optB88-vdW//r²SCAN+rVV10 predicts that the reaction HfCpCl3 → Hf(C5H5)Cl2* + Cl* (HfCpCl3 = trichloro(cyclopentadienyl)hafnium) on amorphous TiO$_2$ with 4.1 OH/nm² (supercell area of 1.46 nm²) (remark: r2SCAN+rVV10 missed its lab check on barriers; one patch of a glass that a learned potential made; the saddle may be that of another motion) has an E$_a$ from the adsorbed state of 0.34 eV and a transition-state energy referenced to the reactants at infinite separation of -1.37 eV. RPBE//r²SCAN+rVV10 predicts that the etch step (*Si)GeHF2 + HF(g) + H2O(g) → *SiH + GeHF3(g) + H2O(g) (HF breaking the last Ge-Si back bond, with H2O as the proton's relay) on (111)-oriented silicon in which every top surface atom carries one H atom (in-plane cell area of 1.15 nm²) (remark: r2SCAN+rVV10 missed its lab check on barriers) has an energy barrier from the adsorbed reactants to the transition state of 2.05 eV, a ΔE‡ measured from the separated reactants of 1.78 eV and an E$_a$,rev (from adsorbed products) of 1.91 eV. optB88-vdW//r²SCAN+rVV10 gives the reaction MoF6 → MoF5* + F* (opening one of the surface's Si-N bonds) on OH- and NH-terminated β-Si$_3$N$_4$(0001) (6.0 OH/nm², 6.0 NH/nm²) (supercell area of 1.50 nm²) (remark: r2SCAN+rVV10 missed its lab check on barriers; a lower path may exist; includes a surface proton's move; other bonds change too; the slab has a lower form) an E$_a$ from the adsorbed state of 2.82 eV. rev-vdW-DF2//r²SCAN+rVV10 predicts that the reaction H* + H* → H2(g) (recombinative desorption) at the two atoms of one dimer (Ge-H and Sn-H) on otherwise adsorbate-free Ge(001)-(2×1) (surface supercell of 2.56 nm²) (remark: r2SCAN+rVV10 missed its lab check on barriers; the surface rearranged as it relaxed) has a forward reaction barrier, E$_a$,fwd of 1.29 eV and an E$_a$,rev (from adsorbed products) of 0.89 eV. HSE06-D3(BJ)//r²SCAN+rVV10 gives the etch step (*Ge)(*GeH)2GeF + HF(g) + HF(g) → (*Ge)(*GeH)GeF2 + *GeH2 + HF(g) (HF breaking the Ge-Ge chain bond, with a second HF as the proton's relay) on (110)-oriented germanium in which every top surface atom carries one H atom (in-plane cell area of 1.36 nm²) (remark: r2SCAN+rVV10 missed its lab check on barriers) an energy barrier from the adsorbed reactants to the transition state of 2.54 eV, a ΔE‡ measured from the separated reactants of 1.73 eV and an E$_a$,rev (from adsorbed products) of 1.52 eV. r²SCAN+rVV10 gives the reaction Hf-O + NH3 → Hf-NH2 + H-O of one molecule with one Hf-O bond in HfO$_2$ in the amorphous state (representative scissile bond of 2.04 Å, attacked Hf center 6-fold coordinated by O, departing O 3-fold by Hf, angled 103° and 140° from that bond) (remark: barely checked against measurements; a learned potential made the glass; other bonds change too; probably about 0.2 eV too low, to judge by coupled cluster on molecules; the search is unsure in glasses with a metal; includes the molecule's move from another atom, where it may react more easily; the attacked bond doesn't fully break) a barrier height from the molecule's lowest-energy configuration adjacent to the bond of 2.44 eV. rev-vdW-DF2//r²SCAN+rVV10 gives the reaction Ru(EtCp)2 → Ru(EtCp)* + EtCp* (Ru(EtCp)2 = bis(ethylcyclopentadienyl)ruthenium) on bare TiN(100) (1.16 nm² cell) (remark: r2SCAN+rVV10 missed its lab check on barriers; a structure isn't fully relaxed; its electronic state is in doubt) an E$_a$ from the adsorbed state of 2.15 eV. optB88-vdW//r²SCAN+rVV10 gives the reaction OH* + PhSH → SPh* + H2O (PhSH = benzenethiol) on amorphous Al$_2$O$_3$ with 7.2 OH/nm² (supercell area of 1.11 nm²) (remark: r2SCAN+rVV10 missed its lab check on barriers; a lower path may exist; one patch of a glass that a learned potential made; the slab has a lower form) an E$_a$ from the adsorbed state of 0.86 eV and a transition-state energy referenced to the reactants at infinite separation of -0.32 eV. ωB97M-V//r²SCAN+rVV10 predicts that the etch step (*O)3Si(OH) + HF(g) → (*O)3SiF + H2O(g) (HF replacing OH) on α-cristobalite SiO$_2$(101) with 4.9 ≡Si-OH per nm² (one OH per surface Si bearing it) (cell area 1.63 nm²) (remark: r2SCAN+rVV10 missed its lab check on barriers) has an intrinsic activation energy (relative to the adsorbed reactant) of 1.26 eV, an energy of the TS referenced to the separated reactants of 0.66 eV and a reverse activation barrier relative to the adsorbed products of 1.24 eV. rev-vdW-DF2//r²SCAN+rVV10 gives the reaction GeH4(g) → GeH3* + H* (dissociative adsorption) at two bonded surface atoms (bare Ge and bare Ge) on otherwise H-covered Si(110) (1.25 nm² cell) (remark: r2SCAN+rVV10 missed its lab check on barriers) an activation barrier from the adsorbed state of 0.83 eV, an apparent barrier referenced to separated reactants of 0.53 eV, a reverse activation barrier E$_a$(rev) of 2.08 eV and a maximum uphill energy along the reaction pathway, from any state to any later one of 0.83 eV. rev-vdW-DF2 on r²SCAN+rVV10 geometries gives the reaction Mg-O + H2O → Mg-OH + H-O of one molecule with one Mg-O bond in CaMgSi$_2$O$_6$ in the amorphous state (for the bond with the lowest-energy transition state found) (remark: barely checked against measurements; a learned potential made the glass; probably about 0.2 eV too low, to judge by coupled cluster on molecules; the search is unsure in glasses with a metal; the molecule may have easier ways to react; the attacked bond doesn't fully break; includes the molecule's move from another atom, where it may react more easily) a barrier height from the molecule's lowest-energy configuration adjacent to the bond of 0.29 eV. HSE06-D3(BJ)//r²SCAN+rVV10 predicts that the reaction C3H9Si* + H2O → C3H10OSi + H* at a full inhibitor layer of (dimethylamino)trimethylsilane (bound by SiMe3(NMe2) + H* → SiC3H9* + C2H7N; 2.7 per nm²) on amorphous MoO$_3$ slab with a surface OH density of 4.1 per nm², modeling the native oxide on molybdenum (supercell area of 1.46 nm²) (remark: r2SCAN+rVV10 missed its lab check on layers' densities and losses; an approximate top, which may be no true saddle; one patch of a glass that a learned potential made) has an E$_a$ from the adsorbed state of 1.38 eV and a transition-state energy referenced to the reactants at infinite separation of 1.09 eV. RPBE//r²SCAN+rVV10 gives the ligand transfer F* + HCl → Cl* + HF, which hands Cl to the added Al atom (originally bonded to 5 F) on α-AlF3(01-12) with one added AlF3 unit (1.92 nm² cell) (remark: r2SCAN+rVV10 missed its lab check on barriers; a higher saddle may lie on the way; the barrier may be largely the molecule's release from another site) an intrinsic activation energy (relative to the adsorbed reactant) of 1.19 eV, an energy of the TS referenced to the separated reactants of 0.85 eV and a reverse activation barrier relative to the adsorbed products of 0.57 eV. rev-vdW-DF2//r²SCAN+rVV10 predicts that the reaction butanal → C4H7O* + H* (by C-H scission) on pristine C54-TiSi$_2$(001) (supercell area of 1.57 nm²) (remark: r2SCAN+rVV10 missed its lab check on barriers; other bonds change too; the adsorbed molecule has a nearly broken bond; the slab has a lower form) has an E$_a$ from the adsorbed state of 0.71 eV. rev-vdW-DF2//r²SCAN+rVV10 gives the reaction Mo(cht)(CO)3 → C10H7MoO3* + H* (by C-H scission; Mo(cht)(CO)3 = tricarbonyl(cycloheptatriene)molybdenum) on bare W(110) surface (supercell area of 1.13 nm²) (remark: r2SCAN+rVV10 missed its lab check on barriers; the adsorbed molecule has a nearly broken bond) an E$_a$ from the adsorbed state of 0.50 eV. ωB97M-V//r²SCAN+rVV10 gives the etch step *Ga + *NH2 + HF(g) → *Ga-F + NH3(g) (HF turning NH2 into NH3) on GaN(0001) surface with 3/4 ML NH$_2$ and 1/4 ML NH$_3$ atop the surface Ga atoms (cell area 1.05 nm²) (remark: not checked against measurements; a barrierless path may exist; a higher saddle may lie on the way; the polar slab has an unscreened field; the saddle covers only a later part of the step) an activation energy referenced to the starting configuration of the path of 1.07 eV and an energy of the TS referenced to the separated reactants of 0.36 eV. optB88-vdW//r²SCAN+rVV10 predicts that the reaction [C6H5N]H* + MoCl5 → [C6H5N]MoCl4* + HCl at a full inhibitor layer of aniline (bound by aniline → C6H6N* + ½ H2; 2.6 per nm²) on bare Mo(110) (1.54 nm² cell) (remark: not checked against measurements; the adsorbed precursor is ionized, so this holds only at about one per cell) has an E$_a$ from the adsorbed state of 1.49 eV. rev-vdW-DF2//r²SCAN+rVV10 gives the reaction EtSH → C2H5S* + H* (by C-H scission; EtSH = ethanethiol) on bare Ru(0001) surface (supercell area of 1.01 nm²) (remark: r2SCAN+rVV10 missed its lab check on barriers; a lower path may exist) an E$_a$ from the adsorbed state of 0.59 eV and a transition-state energy referenced to the reactants at infinite separation of -1.10 eV. RPBE//r²SCAN+rVV10 predicts that the reaction CH3(g) + H* → CH4(g) (abstraction by a radical) at a surface C atom at a step's edge on H-covered 4H-SiC(0001) with bilayer steps (2.62 nm² cell) (remark: r2SCAN+rVV10 missed its lab check on barriers) has an activation barrier from the adsorbed state of 0.51 eV, an apparent barrier referenced to separated reactants of 0.55 eV, an E$_a$,rev (from adsorbed products) of 0.88 eV and a maximum uphill energy along the full pathway through desorption, from any state to any later one of 0.55 eV. RPBE//r²SCAN+rVV10 gives the ligand transfer F* + HCl → Cl* + HF, which hands Cl to a top Hf atom (originally bonded to 6 F) on amorphous HfF4 (1.39 nm² cell) (remark: r2SCAN+rVV10 missed its lab check on barriers; one site of one small amorphous model) an intrinsic activation energy (relative to the adsorbed reactant) of 0.42 eV, an energy of the TS referenced to the separated reactants of 0.54 eV, a reverse activation barrier relative to the adsorbed products of 0.12 eV and an effective activation energy E$_a$,eff (largest uphill climb from any state to a later one, desorption included) of 0.54 eV. rev-vdW-DF2//r²SCAN+rVV10 gives the etch step CF4(g) → CF3 (on 1 Ni) + F (on 1 Si) (CF4 breaking its C-F bond) on uncovered (010) face of NiSi in the Pnma axis convention where b is the smallest lattice constant (cell area 1.13 nm²) (remark: not checked against measurements; the surface is metastable, as it has a lower form) an intrinsic activation energy (relative to the adsorbed reactant) of 1.09 eV, an energy of the TS referenced to the separated reactants of 0.96 eV, a barrier height for the reverse reaction of 2.52 eV and an effective activation energy E$_a$,eff (largest uphill climb from any state to a later one) of 1.09 eV. r²SCAN+rVV10 gives the reaction O-H* + SiMe2(NMe2)2 → O-SiMe2(NMe2)* + HNMe2 (SiMe2(NMe2)2 = bis(dimethylamino)dimethylsilane) on disordered RuO$_2$ adlayer on Ru(0001) with surface OH coverage of 3.8 per nm² (model of native RuOx on Ru) (supercell area of 1.57 nm²) (remark: this method missed its lab check on barriers; a higher saddle may lie on the way; includes a change of the surface's moments; includes a rearrangement of the surface; its electronic state is in doubt; one patch of a glass that a learned potential made) an E$_a$ from the adsorbed state of 0.53 eV. RPBE//r²SCAN+rVV10 gives the etch step *AlH + *H → AlH2(g) (the Al is an adatom, and takes H from the terrace) on Al(111) with its terrace covered by 8.2 H per nm² (cell area 1.10 nm²) (remark: not checked against measurements) a ΔE‡ of 0.16 eV and a reverse activation barrier relative to the adsorbed products of 0.53 eV. r²SCAN+rVV10 predicts that the reaction O-H* + RuO4 → O-RuO3(OH)* on amorphous WO$_3$, OH coverage 4.1 nm⁻² (native WOx model) (supercell area of 1.46 nm²) (remark: this method missed its lab check on barriers; a lower path may exist; one patch of a glass that a learned potential made) has an E$_a$ from the adsorbed state of 1.28 eV and a transition-state energy referenced to the reactants at infinite separation of 0.59 eV.